r2SCAN meta-GGA predicts that LaMg2GaN (space group Cmcm) has a field gradient Vzz (La) of 14.7 ×10²¹ V/m², a field gradient's asymmetry (La) of 0.02, a quadrupole coupling size (La) of 73.2 MHz, a highest NQR line (La) of 15.7 MHz, a field gradient Vzz (Mg) of -2.03 ×10²¹ V/m² and a field gradient's asymmetry (Mg) of 0.60.
r²SCAN+U predicts that MnCrTi(PO4)3 (space group R3c, No. 161) has a field gradient Vzz (P) of -1.74 ×10²¹ V/m² and a field gradient's asymmetry (P) of 0.97.
r2SCAN meta-GGA gives Ca4Co2NiC5 (space group C2/m, No. 12) a field gradient Vzz (Co) of -11.5 ×10²¹ V/m², a field gradient's asymmetry (Co) of 0.06, a quadrupole coupling size (Co) of 117 MHz, a highest NQR line (Co) of 25.0 MHz, a field gradient Vzz (Ni) of 6.16 ×10²¹ V/m² and a field gradient's asymmetry (Ni) of 0.13.
r2SCAN meta-GGA predicts that Sc4GaSiO (space group Cmcm) has a field gradient Vzz (Ga) of -2.62 ×10²¹ V/m², a field gradient's asymmetry (Ga) of 0.01, a quadrupole coupling size (Ga) of 10.8 MHz, a highest NQR line (Ga) of 5.42 MHz, a field gradient Vzz (Si) of -1.52 ×10²¹ V/m² and a field gradient's asymmetry (Si) of 0.04.